Computed values

crystal & space group & theory & result \\
\hline
Fe5Ni6Rh & Cmmm & r2SCAN & mean Bader basin volume (Fe) 10.6 Å³; mean Bader basin volume (Ni) 11.5 Å³; mean Bader basin volume (Rh) 14.8 Å³ \\
Sn4(PO4)3 & R3c & r2SCAN & nearest neighbours (P–O) 1.53 Å; nearest neighbours (Sn–O) 2.05 Å \\
SrLaON & Pbcm & r2SCAN & mean Bader basin volume (Sr) 19.3 Å³; mean Bader basin volume (La) 22.6 Å³; mean Bader basin volume (O) 20.0 Å³; mean Bader basin volume (N) 21.9 Å³ \\
Pb2Mn(BO3)2 & C2/m & r2SCAN+U & mean electron effective mass 0.51 electron masses \\
SrBe2H6 & C2/m & r2SCAN & mean electron effective mass 0.46 electron masses \\
Rb4Sc3UTe8 & R-3m & r2SCAN+rVV10 & electron density of states mass 0.90 m_e; effective density of conduction states at 300 K 2.2e+19 per cm³; distance to the next conduction band of its spin 0.00 eV; distance to the conduction bottom of the other spin 0.08 eV; hole mass 2.8 m_e; hole density of states mass 1.9 m_e \\
BiGaAlSe4 & P4/nnc & r2SCAN+rVV10 & calculated least direct gap with spin-orbit coupling 1.89 eV \\
Au3Al2 & Pnma & r2SCAN & nearest neighbours (Au–Al) 2.58 Å \\